First-principles data

Crystal & Symmetry & Case & Functional & Remark & Result \\
\hline
Ag2ZnHfTe4 & I-4 & - & B3LYP & - & calculated bandgap 2.0 eV \\
CaF2-type NiSi$_{2}$ & - & - & PET-OMat-S (machine-learned potential) & - & softest optical mode frequency at q = 0 (negative if unstable) 292.4 cm^-1 \\
Rb$_{4}$AuHCl$_{2}$ & P2/m & at the lattice parameters of Cs$_{4}$AuHCl$_{2}$ & HSE06 hybrid DFT & - & softest optical mode frequency at q = 0 (negative if unstable) -49.19 cm^-1 \\
V$_{3}$MoO$_{6}$ & R3 & - & LDA+U & doubtful & largest atomic spin magnetic moment 2.307 μB \\